Calculated properties

Task: estimate the HSE06+D3 result for ReTe₂ (rhenium ditelluride) [P1̄, #2].
Answer: ΔH_f -0.2 eV/atom

Task: estimate the r2SCAN result for Al2 Fe1 Hf2 V1 [Cmcm, #63].
Answer: ΔH_f -0.4 eV/atom